Nb8Ni2PdSb4 (I-42m) by r²SCAN -> density of states at the Fermi level with spin-orbit coupling 0.69 per eV per atom
CsFeP₂O₇ (cesium iron(III) diphosphate) (No. 14) by r2SCAN+U -> density-of-states mass of conduction electrons 18 m₀, effective DOS N_c (T = 300 K) 1.9e+21 cm^-3, energy difference from the first conduction band to the next with the same spin 0.00 eV, hole effective mass 12 m₀, valence band DOS mass 8.7 m₀, effective density of states for holes at T = 300 K 6.4e+20 cm^-3